DFT results

1. orthorhombic V₂CrPd (Ama2, orthorhombic): DFT-LDA (remark: doubtful: it includes the strain energy of another functional's geometry) formation energy referenced to the Pm-3n phases of Cr₃Pd and V₃Pd 1.122 meV per atom